DFT results

At the rev-vdW-DF2//PBE0-D3(BJ) level, the gas-phase reaction CH2C(OH)CHCO → CH2C(CH)OH + CO (remark: not checked against measurements; a species has a lower, rearranged form) shows a molar enthalpy of reaction at 298 K of 314.7 kJ/mol. According to optB88-vdW//PBE0-D3(BJ), the gas-phase reaction Al(CH3CH(CH3)O)(N(CH3)2)2 → AlH(CH3CH(CH3)O)(N(CH3)2) + CH3NCH2 (remark: not checked against measurements) has a molar enthalpy of reaction at 298 K of 151.1 kJ/mol. According to r2SCAN-D4//ωB97X-D3(BJ), the protolysis reaction MoCl4(g) + HN(CH3)2(g) → Mo(N(CH3)2)Cl3(g) + HCl(g) (remark: the same calculation in ωB97M-V missed its lab check on transition metals' reaction enthalpies) has an enthalpy change from reactants to products at 298 K of 13.2 kJ/mol. At the rev-vdW-DF2//PBE0-D3(BJ) level, the gas-phase reaction CF3CHCHC(CF3)O → CF2CCHC(CF3)O + HF (remark: not checked against measurements) shows a molar enthalpy of reaction at 298 K of 169.8 kJ/mol. According to PBE0-D3(BJ), the gas-phase reaction NbI5 + H2O → NbI4(OH) + HI (remark: not checked against measurements) has a reaction enthalpy change, ΔH_rxn (298 K) of 8.3 kJ/mol and a ΔrS(298 K, 1 bar) of 14 J/(mol K). At the RPBE//PBE0-D3(BJ) level, the gas-phase reaction WOBr2 → WOBr + Br (remark: not checked against measurements; a ground state's spin is unsure) shows a molar enthalpy of reaction at 298 K of 367.7 kJ/mol. According to ωB97M-V//ωB97X-D3(BJ), the gas-phase protolysis Ir(acac)(cod) + CH3OH → Ir(CH3O)(cod) + Hacac (Hacac: acetylacetone (enol), acac: acetylacetonate, cod: 1,5-cyclooctadiene) (remark: this method missed its lab check on transition metals' reaction enthalpies) has an enthalpy change from reactants to products at 298 K of 152.7 kJ/mol, a ΔG_rxn (100 °C, 1 bar) of 139.5 kJ/mol, a ΔG_rxn (200 °C, 1 bar) of 135.8 kJ/mol, a ΔG_rxn (300 °C, 1 bar) of 132.2 kJ/mol and a ΔG_rxn (400 °C, 1 bar) of 128.5 kJ/mol. According to PW6B95-D3(BJ)//ωB97X-D3(BJ), the gas-phase ligand exchange IrCp(CO)2 + Al(CH3)3 → Ir(CH3)(CO)2 + Al(CH3)2Cp (remark: not checked against measurements) has an enthalpy change from reactants to products at 298 K of 159.5 kJ/mol. At the r2SCAN-D4//ωB97X-D3(BJ) level, the gas-phase reaction C6H5NH2 + Si(OH)(OSiH3)3 → H2O + Si(OSiH3)3(NHC6H5) (second reactant: a molecular model of a lone silanol; surface modeled: silica) (remark: not checked against measurements) shows an enthalpy change from reactants to products at 298 K of 37.8 kJ/mol. At the CCSD(T)//PBE0-D3(BJ) level, the gas-phase reaction Zn(NEtMe)2 + H2O → Zn(NEtMe)(OH) + HNEtMe (remark: not checked against measurements) shows a reaction enthalpy change, ΔH_rxn (298 K) of -12.6 kJ/mol. According to PBE0-D3(BJ)//ωB97X-D3(BJ), the gas-phase silylation ScCl3 + SiH2Cl2 → Sc(SiHCl2)Cl2 + HCl (remark: not checked against measurements) has an enthalpy change from reactants to products at 298 K of 144.8 kJ/mol. At the r2SCAN-D4//ωB97X-D3(BJ) level, the gas-phase ligand exchange Ti(N(CH3)2)4 + Al(CH3)3 → Ti(N(CH3)2)3(CH3) + Al(N(CH3)2)(CH3)2 (remark: not checked against measurements) shows an enthalpy change from reactants to products at 298 K of 7.8 kJ/mol. According to CCSD(T)//PBE0-D3(BJ), the gas-phase reaction Ca(acac)2 + H2O → Ca(OH)(acac) + Hacac (acac: acetylacetonato) (remark: not checked against measurements) has a reaction enthalpy change, ΔH_rxn (298 K) of 134.6 kJ/mol. According to ωB97M-V//ωB97X-D3(BJ), the formation of Al(CH3)2 and CH4 from AlH(CH3)2 and CH3 via gas-phase abstraction has an enthalpy change from reactants to products at 298 K of -75.3 kJ/mol, a ΔG_rxn (100 °C, 1 bar) of -69.6 kJ/mol, a ΔG_rxn (200 °C, 1 bar) of -67.8 kJ/mol, a ΔG_rxn (300 °C, 1 bar) of -65.7 kJ/mol and a ΔG_rxn (400 °C, 1 bar) of -63.4 kJ/mol. At the RPBE//PBE0-D3(BJ) level, the gas-phase reaction SiH3Br → SiH2 + HBr (remark: not checked against measurements) shows a molar enthalpy of reaction at 298 K of 291.3 kJ/mol. According to r2SCAN+rVV10//PBE0-D3(BJ), the gas-phase reaction SiH3Cl → SiH2Cl + H (remark: not checked against measurements) has a molar enthalpy of reaction at 298 K of 364.2 kJ/mol.